First-principles data

[GFN1-xTB (tight binding)] Ga4SbAs3 in #6: cell volume per atom = 25.3 Å³/atom